Computed values

HSE06 on r2SCAN geometries predicts that an O atom (bonded to 2 In and 1 Zn; 3.23 Å from the defect) at an O vacancy (charge 0; the missing O was bonded to 2 In and 2 Zn; nearest metals Zn at 1.6 Å, Zn at 1.8 Å, In at 1.9 Å, In at 2.8 Å and Zn at 2.9 Å) in amorphous ternary oxide containing indium and zinc in a mole ratio of 1 to 3 (remark: such values missed their lab check; a learned potential made the glass) has a C_Q(¹⁷O) of -3.30 MHz.
rev-vdW-DF2//r2SCAN+rVV10 gives SiH3(NMe2) adsorbed on Ge(100)-(2×1), with one OH and one H on each dimer, and every OH on the same side of the row (non-dissociative adsorption, θ = 0.78 nm⁻²) (remark: not checked against measurements; at best metastable, as a reacted form is lower in r2SCAN+rVV10) an adsorption energy (negative if bound) of -0.63 eV.
HSE06 predicts that an adatom of Au on free-standing monolayer 1T-HfSe2 (remark: such sites, shapes and spins missed their lab check) has an Au atom height h relative to the outer atomic plane of the sheet at charge 0 of 0.48 Å, a Bader charge on Au (q = 0) of -0.19 e, a total spin moment, charge state -1 of 0.0 μ_B, an Au–Se bond length to the nearest neighbor (q = -1) of 2.56 Å, an Au atom height h relative to the outer atomic plane of the sheet at charge -1 of 0.32 Å and a Bader charge on Au (q = -1) of -0.40 e.
rev-vdW-DF2 gives MoO(HCl)NCl₃ adsorbed on the Mo/N-terminated (001) surface of β-Mo₂N (remark: some starts fell apart, so it may be short-lived) a Bader net charge Q_ads of -2.42 e, a work function shift on adsorption at 1 adsorbate per 1.08 nm² of -0.05 eV and a harmonic ν_max of the adsorbate of 2776 cm^-1.
ωB97M-V/C-PCM//B3LYP-D4 with no outer waters gives the ligand exchange [Ti(OH)₄(H₂O)₂] + C₅H₉NO₄ → [Ti(C₅H₇NO₄)(OH)₂(H₂O)] + 3 H₂O in water (ligand, in any protonation state: L-glutamate) (remark: not checked against measurements, and ωB97M-V/SMD's mean absolute error on binding constants is 8.1 log units) a log10 equilibrium constant (25 °C) of 10.8.
ωB97M-V//ωB97X-D3(BJ) predicts that gas-phase negative ion formation via e⁻ + SiH₂ClI → SiHClI + H⁻ (remark: not checked against measurements) has a reaction threshold energy from thermochemistry at 0 K of 3.04 eV.
HSE06 predicts that H interstitial near the o-Hf₀.₅Zr₀.₅O₂(100)/a-SiO₂ interface (depth of 2.7 Å in amorphous SiO₂ from interface 2, 1 O neighbor(s) in charge state +1, 1 Si and 1 Zr neighbor(s) in charge state -1) (remark: one site in one model; its depth differs with its charge; this method missed its lab check) has a CTL (+1/-1) relative to the o-Hf₀.₅Zr₀.₅O₂ VBM of 4.44 eV, a transition level below conduction band of orthorhombic Hf0.5Zr0.5O2 (+1/-1) of 1.12 eV, a thermodynamic transition level ε(+1/-1) relative to the valence band maximum of amorphous SiO₂ of 4.96 eV and a (+1/-1) charge transition level below the CBM of amorphous SiO₂ of 2.51 eV.
RPBE predicts that interstitial H at the prismatic ⟨a⟩ edge dislocation in Co (P63/mmc) (Burgers vector 1/3⟨11-20⟩, line along [0001], glide plane (1-100), one defect per 8.2 Å of line) has a d_NN(H) in the bulk of 1.81 Å, a net charge on the hydrogen atom from Löwdin population analysis, in the bulk of -0.26 e and a Hirshfeld-projected atomic moment of hydrogen at a bulk site, away from the dislocation of 0.01 μ_B.
HSE06 ΔSCF on r2SCAN geometries gives a Zn atom (neighbours O at 1.94, 2.02, 2.02 and 2.03 Å; nearest metal In at 3.08 Å) in amorphous mixed oxide of indium, gallium and zinc in the atomic proportions 3:2:1 (defect-free, melt-quenched sample 1) (remark: not checked against measurements; a learned potential made the glass) a Zn 2p binding energy relative to the average for zinc in the defect-free film of 0.06 eV.
r2SCAN+rVV10 gives an I atom (bonded to Al of the surface; one of 2 alike) of reacted SiH2I2 (split into SiH (on O), H (on Al) and 2 × I (on Al)) on clean α-Al₂O₃(0001) (coverage = 0.73/nm2) (remark: other products may be lower) an I–Al bond length to the surface of 2.50 Å and a height above the topmost non-hydrogen atom of the adsorbate-free surface of 3.1 Å.
PBEsol on r2SCAN+rVV10 geometries predicts that a wurtzite-type AlN(0001) layer contacted on both sides by grounded CoAl(110) electrodes (ferroelectric: 8 cation layers, single domain, electrodes: CsCl-type CoAl strained to the ferroelectric, interfaces: abrupt) (remark: not checked against measurements) has an out-of-plane electric field E_z inside the film (negative if antiparallel to P) of 2.7 MV/cm.
r2SCAN with a full core hole predicts that an O atom (neighbours In at 2.11 Å (which has 5 O), In at 2.13 Å (6 O), In at 2.22 Å (5 O)) in amorphous ternary oxide containing indium and zinc in a mole ratio of 1 to 1 (non-defective cell, melt-quench realization 4, spectrum broadened by 1 eV, photon energies calibrated using the experimental ZnO peak) (remark: such values missed their lab check; a learned potential made the glass) has an E_onset (O K-edge, σ = 0.25 Mb) of 531.25 eV, a center of gravity of the O K-edge absorption from 528 to 548 eV of 538.03 eV, a photon energy of the 1st of 4 absorption maxima at the oxygen K edge of 532.8 eV, an energy of the 2nd of 4 peaks in the O K-edge XANES of 535.4 eV, an E_peak (O K-edge absorption, peak 3 of 4) of 540.7 eV and an oxygen K-edge absorption peak energy (4th of 4 peaks) of 543.9 eV.
r2SCAN-D4/SMD//B3LYP-D4 predicts that the aqueous cleavage of the Si-O bond of Si(OSiH3)F2-OSiH3 (a cluster model of SiO2) by NH2O⁻ (3 further explicit waters, etchant at 1 mol/L, associative path) (remark: this method missed its lab check) has a Gibbs energy of activation at 25 °C taken as the largest increase from the reactants or any preceding minimum of 61.7 kJ mol⁻¹ and a base-10 logarithm of the per-bond Eyring rate in s⁻¹ at 25 °C and an etchant concentration of 1 mol L⁻¹ of 2.0.
LAK on r2SCAN geometries predicts that an O atom (bonded to 3 In and 1 Ga; 3.71 Å from the defect) at interstitial H (charge +1; as a hydroxyl; nearest metals Zn at 2.4 Å, Zn at 2.4 Å, In at 2.7 Å, In at 3.4 Å and Ga at 3.5 Å) in amorphous mixed oxide of indium, gallium and zinc in the atomic proportions 2:2:1 (remark: such values missed their lab check; a learned potential made the glass) has a C_Q(¹⁷O) of 1.06 MHz.
vdW-DF2 predicts that CH₄ on Ru(0001) bearing a (2×2) quarter layer of O at hcp sites (non-dissociative adsorption, θ = 0.99 nm⁻²) (remark: not checked against measurements) has an adsorption energy (negative if bound) of -0.19 eV.
ωB97M-V/C-PCM//B3LYP-D4 predicts that hydrolytic cleavage of the silicon–nitrogen bond of the SiCN model compound Si(CH₂SiH₃)(OH)₂-NHSiH₃ by H2O in an aqueous medium (neat H₂O, direct path not via an adduct, 3 added explicit H₂O) (remark: this method missed its lab check; the change with temperature is unreliable; ωB97M-V's Si-N barriers are far below those from measured etch rates) has a log10 of the Eyring rate constant per bond (s⁻¹) in pure water at 80 °C of -3.9 and a log10 of the Eyring rate constant per bond (s⁻¹) in pure water at 160 °C of -2.4.
ωB97M-V//ωB97X-D3(BJ) predicts that gas-phase NCO elimination from SiF₂(NCO)⁻ yielding SiF₂⁻ (remark: not checked against measurements) has a ΔE_diss(0 K) of 5.26 eV.
ωB97M-V/SMD//B3LYP-D4 predicts that the first transition state in the aqueous oxidation of the Si-H bond of Si(OH)F2-H by H2O2 (3 further explicit waters, etchant at 1 mol/L, multistep oxidation; at this point: Si-O forms and H transfer) has a Si–H(leaving group) Wiberg bond index of 0.85, an IAO atomic charge at the Si centre of 1.77 e, an IAO partial charge of the leaving hydrogen atom of -0.20 e and a Wiberg bond order (WBO) of the forming silicon–oxygen bond of 0.20.
r2SCAN-D4//ωB97X-D3(BJ) gives the TiF + F channel of gas-phase TiF₂ dissociation (remark: not checked against measurements) a bond dissociation energy at 0 K of 6.44 eV.
LAK on r2SCAN geometries predicts that an O atom (bonded to 3 Ga; 3.99 Å from the defect) at interstitial H (charge -1; as a hydroxyl; nearest metals Ga at 2.4 Å, In at 2.5 Å, In at 2.8 Å, Ga at 2.9 Å and Ga at 3.0 Å) in amorphous ternary oxide containing indium and gallium in a mole ratio of 1 to 2 (remark: such values missed their lab check; a learned potential made the glass; it may ionize in a larger cell; metals trap two of the electrons, and in HSE06 such forms are almost never as stable as charge +1) has a C_Q(¹⁷O) of 3.66 MHz.
ωB97M-V/SMD//B3LYP-D4 with 12 explicit outer waters predicts that the aqueous equilibrium [MoO2(C6H4O2)(OH)(H2O)]⁻ ⇌ [MoO3(C6H4O2)]²⁻ + H2O + H⁺ (ligand, in any protonation state: catecholate) (remark: this method missed its lab check; the method's mean absolute error on like measurements is 1.6 log units) has an acid dissociation constant (pKa) at 25 °C of 5.8 and a standard Gibbs free energy of reaction at 25 °C of 33.0 kJ mol⁻¹.
r2SCAN predicts that a struck Mg lattice atom in MgO (Fm3̄m) (PKA coordinated by 6 O, 184-atom supercell, 0 K, recoil direction [-0.1 0.11 -1], 8° from the direction to a bonded neighbor, impact parameter 0.3 Å with the O atom 2.1 Å ahead, single trajectory, PKA energy 97.2 eV) (remark: not checked against measurements) has a maximum potential energy along the trajectory relative to the perfect crystal of 66.78 eV.
rev-vdW-DF2 predicts that atomic Si on the Ta(110) surface (1.6 Si atoms/nm², most stable site) has a h_Si above the clean-surface top atomic plane of 1.65 Å, a Si–Ta nearest-neighbour distance of 2.48 Å and a Bader charge of the silicon atom of -0.66 e.
r2SCAN gives an O atom (bonded to 3 In and 1 Ga at 1.84 to 2.61 Å) in amorphous mixed oxide of indium, gallium and zinc in the atomic proportions 2:1:1 (defect-free, melt-quenched sample 3) (remark: such values missed their lab check; a learned potential made the glass) a C_Q(¹⁷O) of 4.81 MHz and a quadrupolar asymmetry parameter η_Q of 0.10.
transition-state theory on r2SCAN+rVV10 (no better than guessing on published processes) predicts that the initial uptake of triethylaluminium after the inhibitor aniline (100 Pa; a layer with a one-molecule gap in each cell wherever it stays) on clean W(110) vs. a-Si₃N₄ bearing 4.3 NH₂/nm² and 4.3 NH/nm² (p_precursor = 10 Pa) (remark: this method missed its lab check on sticking probabilities; first steps on ideal surfaces, not a film's selectivity; one patch of a glass that a learned potential made; the slab has a lower form; this approach missed its lab check on selectivity; uptake on W(110) may be too high) has a log10 of the W(110)/Si₃N₄ uptake rate ratio at 150 °C of 0.0, a log10 of the W(110)/Si₃N₄ uptake rate ratio at 250 °C of 0.1 and a log10 of the W(110)/Si₃N₄ uptake rate ratio at 350 °C of 0.6.
r2SCAN on r2SCAN+rVV10 geometries gives a surface Ru atom (bonded to 6 Al and 4 Ru, and to Cl of the adsorbate; 0.1 Å above the adsorbate-free surface's top heavy atom; one of 4 alike) beside intact adsorbed WCl6 on clean RuAl(110) surface (coverage = 1.00/nm2) (remark: at best metastable, as a reacted form is lower) a net Bader charge of the ruthenium atom in the ground state of -1.58 e, a net Bader charge of the core-ionized ruthenium atom, core-hole charge included of -1.43 e and a spread of the Ru 3d5/2 initial-state shifts across like atoms (highest minus lowest) of 0.19 eV.
PBEsol ΔSCF on r2SCAN+rVV10 geometries predicts that a surface Ir atom (bonded to 9 Ir, and to Hf of the adsorbate; level with the adsorbate-free surface's top heavy atom; one of 2 alike) beside the adsorbed product of the step HfCl4 → HfCl3* + Cl* on bare Ir(111) (coverage 0.98 per nm²) (remark: its lab check passed, but had no case like this; the product may have lower forms) has an Ir 4f7/2 binding energy (referenced to the Fermi level, calibrated to one measured line) of 60.28 eV and an Ir 4f7/2 core-level shift with respect to the substrate line of -0.52 eV.
r2SCAN+rVV10 predicts that the etch step *AlF + *N + HF(g) + H2O(g) → *AlF-F + *N-H + H2O(g) (HF splitting its H-F bond over AlF and N, with H2O as the proton's relay) on AlN(101̄0) surface passivated with one fluorine atom on every top-layer aluminum and one hydrogen atom on every top-layer nitrogen (cell area 0.93 nm²) has a bond length d_Al–F in the product for the bond formed in the reaction of 1.91 Å and a bond length d_N–H in the product for the bond formed in the reaction of 1.03 Å.
r2SCAN+rVV10 gives iPrOH adsorbed on amorphous SiO2 with 4.1 F per nm² (coverage 0.69 per nm², intact) (remark: one small patch, and a learned potential made the glass; the surface is metastable, as it has a lower form) an E_def,surf of 0.09 eV, an adsorbate deformation energy of 0.01 eV, an interaction term of the adsorption energy, with adsorbate and surface in their deformed geometries of -0.67 eV and a non-local van der Waals contribution to the adsorption energy of -0.32 eV.
collision theory for hard spheres 5 Å across predicts that the gas-phase ligand exchange InF3 + Zn(C2H5)2 → In(C2H5)F2 + Zn(C2H5)F (remark: not checked against measurements; no saddle was found, and the real rate may be far lower; the pair may be trapped as a complex) has a log10 rate constant (upper bound, cm3 molecule-1 s-1, 100 °C, high-P limit) of -9.6, a log10 rate constant (upper bound, cm3 molecule-1 s-1, 200 °C, high-P limit) of -9.5, a log10 rate constant (upper bound, cm3 molecule-1 s-1, 300 °C, high-P limit) of -9.5 and a log10 rate constant (upper bound, cm3 molecule-1 s-1, 400 °C, high-P limit) of -9.5.
rev-vdW-DF2 predicts that CH on Co/Si-terminated CoSi₂(110) (remark: this method missed its lab check) has an E_f (vs. CH₄(g), H₂(g)) of 1.05 eV.
LDA gives zincblende Ga₀.₇₅Sc₀.₂₅N with 8.33% Lu cation substitution (fully relaxed, single Ga₃₂Sc₁₂Lu₄N₄₈ SQS) (remark: not checked against measurements) a cell length a of 4.591 Å.